Relaxed structures from a DFT study of a recoiling O atom in InGaZnO4; layered, Ga/Zn-ordered structure, axes b < a < c, bonded to 3 In and 1 Zn, 182-atom cell at 0 K, 60° from pointing at a bonded neighbour, on a line that passes 0.9 Å from the In atom 3.9 Å ahead

They can include metastable forms, forms that only their symmetry keeps from distorting, and reference structures, such as a clean host or a free molecule. Many lattices were held, and may come from another functional. Learned potentials proposed many of the starting structures, and made any amorphous part.

A supercell after a recoil (26 Ga, 26 In, 104 O and 26 Zn atoms), relaxed in r2SCAN:
182
Lattice="-9.5233 -3.3002 -8.601 7.7656 -6.6004 -8.5974 3.7603 -9.9006 8.5998" pbc="T T T"
Zn -0.751 -9.87 -15.884
O -3.678 -8.271 -14.043
O -0.794 -9.89 -13.902
In 0.135 -14.836 -12.876
In 0.17 -11.542 -12.897
In -2.711 -9.914 -12.943
In 0.169 -8.246 -12.886
O 1.13 -13.185 -11.86
O 1.132 -9.893 -11.853
O -4.619 -6.655 -11.876
O -1.745 -11.536 -11.756
O -1.789 -8.266 -11.806
O 3.999 -8.231 -11.773
Zn 1.078 -16.5 -9.895
Zn 1.092 -13.194 -9.866
Zn 1.115 -9.838 -9.878
Ga -1.786 -8.229 -9.911
Zn -4.669 -6.613 -9.902
Zn 1.095 -6.546 -9.887
Ga -1.756 -11.557 -9.844
Ga 4.002 -11.549 -9.833
Ga 4.031 -8.233 -9.833
Ga -7.545 -4.954 -9.808
O 3.077 -13.202 -9.663
O 3.125 -9.889 -9.658
O -2.672 -9.887 -9.59
O -2.696 -6.615 -9.575
O 3.071 -6.603 -9.63
O 0.059 -14.858 -9.543
O -5.648 -8.28 -9.472
O 0.018 -8.175 -9.527
O 5.89 -8.243 -9.541
O -5.695 -4.991 -9.485
O 0.081 -11.497 -9.369
O -1.775 -14.867 -7.66
O 4 -14.847 -7.697
O 4.016 -11.583 -7.673
O 1.364 -9.34 -7.724
O 4.09 -8.18 -7.684
O -7.54 -4.937 -7.657
O -1.778 -4.932 -7.653
O 1.024 -16.538 -7.584
O 1.012 -13.325 -7.579
O -1.878 -11.597 -7.588
O 6.786 -9.908 -7.558
O 6.815 -6.587 -7.569
O 1.029 -6.459 -7.585
Zn -2.761 -9.896 -7.463
O -1.775 -8.257 -7.525
O -4.759 -6.594 -7.526
Ga 0.069 -14.937 -7.351
Ga 5.88 -11.563 -7.356
O -4.698 -9.897 -7.433
Ga 5.926 -8.234 -7.369
Ga -5.682 -4.948 -7.354
Zn 2.99 -16.49 -7.28
Zn 2.976 -13.205 -7.258
Ga -0.059 -11.828 -7.294
Ga -5.651 -8.249 -7.342
Ga 0.055 -8.022 -7.337
Zn -2.802 -6.584 -7.285
Zn 2.998 -6.59 -7.282
Ga 0.073 -4.863 -7.346
Zn -2.838 -13.273 -7.244
Zn 3.251 -9.865 -7.238
O 0.893 -10.334 -6.776
O 0.064 -14.912 -5.412
O 5.834 -14.852 -5.423
O 5.845 -11.555 -5.42
O 5.876 -8.258 -5.422
O -5.682 -8.242 -5.393
O 0.092 -8.154 -5.412
O -5.674 -4.93 -5.412
O 0.087 -4.924 -5.407
O 2.947 -16.507 -5.305
O -2.843 -13.237 -5.26
O 2.925 -13.214 -5.279
O -0.064 -11.819 -5.329
O 3.028 -9.895 -5.285
O 8.706 -9.888 -5.293
O -2.821 -6.591 -5.293
O 2.95 -6.616 -5.297
O -2.838 -3.286 -5.299
In 1.028 -9.94 -4.461
In 1.03 -16.527 -4.324
In 6.794 -16.493 -4.285
In -1.857 -14.915 -4.275
In 3.916 -14.856 -4.278
In 6.788 -13.201 -4.299
In 3.917 -11.559 -4.259
In -4.805 -9.897 -4.263
In 6.8 -9.903 -4.296
In 3.932 -8.257 -4.264
In -1.802 -8.158 -4.265
In -4.733 -6.586 -4.286
In 3.925 -4.97 -4.312
In -1.839 -4.919 -4.299
In -4.724 -3.293 -4.26
In 1.032 -3.299 -4.27
In 1.038 -13.276 -4.219
In 1.069 -6.578 -4.249
In -1.83 -11.706 -4.135
O -0.925 -9.906 -3.436
O 4.896 -16.5 -3.278
O 4.893 -13.204 -3.278
O -6.672 -9.9 -3.281
O 4.921 -9.902 -3.261
O -0.847 -6.552 -3.266
O 4.927 -6.61 -3.299
O -0.871 -3.284 -3.283
O 7.738 -14.844 -3.172
O -0.876 -13.34 -3.193
O 7.735 -11.551 -3.177
O -3.781 -11.511 -3.223
O 1.945 -11.537 -3.2
O -3.75 -8.292 -3.233
O 1.979 -8.286 -3.187
O -3.763 -4.955 -3.178
O 1.987 -14.908 -3.148
O 2.021 -4.946 -3.142
Zn -0.912 -9.885 -1.363
Zn 4.838 -13.166 -1.286
Zn 4.873 -9.896 -1.277
Zn -0.889 -6.582 -1.28
Zn 4.861 -6.603 -1.346
Zn -0.895 -3.312 -1.3
Ga 7.74 -14.85 -1.231
Ga 1.978 -14.849 -1.202
Zn -0.912 -13.235 -1.22
Ga 7.738 -11.562 -1.243
Ga -3.769 -11.531 -1.226
Ga 1.959 -11.533 -1.248
Ga -3.776 -8.251 -1.237
Ga 1.991 -8.255 -1.247
Ga 2.011 -4.954 -1.194
O -4.676 -13.182 -1.057
O -4.704 -9.893 -1.072
O 1.073 -13.197 -1.034
O 6.817 -13.202 -1.026
O -1.911 -11.537 -1.026
O 1.037 -9.887 -1.038
O 6.853 -9.897 -1.021
O -1.919 -8.247 -0.981
O 1.087 -6.602 -1.029
O 1.079 -3.313 -1.003
O 9.593 -14.859 -0.926
O 3.821 -14.807 -0.93
O 3.809 -11.519 -0.942
O 3.855 -8.222 -0.899
O -1.914 -4.946 -0.912
O 7.758 -14.839 0.928
O -3.74 -11.527 0.896
O 1.966 -11.534 0.925
O 2.002 -8.251 0.927
O 2.017 -4.958 0.945
O -1.012 -13.183 1.008
O 4.758 -13.145 1.023
O -1.014 -9.894 1.01
O 4.744 -9.898 1.036
O -0.985 -6.616 1.019
Ga 9.609 -14.871 1.217
Ga 3.81 -11.527 1.242
Ga -1.92 -8.249 1.241
Ga 3.85 -8.239 1.241
Zn 0.965 -13.178 1.326
Zn 6.724 -13.21 1.316
Ga -1.905 -11.531 1.262
Zn 0.956 -9.878 1.302
Zn 0.991 -6.603 1.31
Zn 0.993 -3.31 1.317
O -1.917 -11.552 3.188
O 3.827 -11.55 3.181
O 3.844 -8.243 3.188
O 6.682 -13.226 3.301
O 0.919 -9.892 3.287
O 0.927 -6.588 3.293
In 1.906 -11.538 4.304
In 4.771 -9.919 4.307
In 1.885 -8.248 4.294
O 2.882 -9.883 5.301
O 5.735 -11.562 5.449
Zn 2.871 -9.881 7.28
